First-principles data

Within r²SCAN, from the optical spectrum, rock-salt ScBi in Fm-3m is found to have a plasma energy of the free electrons of 2.49 eV.
Cd6As in P4/mmm was studied in r²SCAN+rVV10, from the optical spectrum, where its plasma energy of the free electrons equals 6.87 eV.
scandium monochloride in R-3m was studied in r²SCAN+rVV10, from the optical spectrum, where its plasma energy of the free electrons equals 1.24 eV.
Within r²SCAN+rVV10, from the optical spectrum, ordered AgTe1.25Se0.75 in P-3m1 is found to have a plasma energy of the free electrons of 5.23 eV.
Within PBE, from the optical spectrum, RbSrBi2O6 in Fm-3m (wavelength: 633, thickness: 10) is found to have a plasma energy of the free electrons of 3.70 eV.
Within r²SCAN, from the optical spectrum, Sr3PbN in Pm-3m is found to have a plasma energy of the free electrons of 2.52 eV.
Within r²SCAN+rVV10, from the optical spectrum, Y2TlC in P6_3/mmc is found to have a plasma energy of the free electrons of 3.17 eV.
Within r²SCAN+rVV10, from the optical spectrum, Na3NiGe3 in Cmcm (wavelength: 633, thickness: 10) is found to have a plasma energy of the free electrons of 2.74 eV.
Within r²SCAN+rVV10, from the optical spectrum, Nb5Se4 in I4/m is found to have a plasma energy of the free electrons of 3.17 eV.
NaInO in Cmcm was studied in r²SCAN, from the optical spectrum, where its plasma energy of the free electrons equals 2.87 eV.
C15 Laves phase BaPd2 in Fd-3m was studied in r²SCAN, from the optical spectrum, where its plasma energy of the free electrons equals 2.00 eV.
zirconium monotelluride in P6_3/mmc was studied in r²SCAN+rVV10, from the optical spectrum, where its plasma energy of the free electrons equals 2.33 eV.
Cu3Al5 in F-43m was studied in r²SCAN, from the optical spectrum, where its plasma energy of the free electrons equals 6.95 eV.
Within r²SCAN, from the optical spectrum, PdPtZn6 in P4/mmm is found to have a plasma energy of the free electrons of 6.63 eV.
Within r²SCAN, from the optical spectrum, Na3Au in P63/mcm is found to have a plasma energy of the free electrons of 5.49 eV.
Within r²SCAN, from the optical spectrum, CaScPd2 in P4/mmm is found to have a plasma energy of the free electrons of 5.59 eV.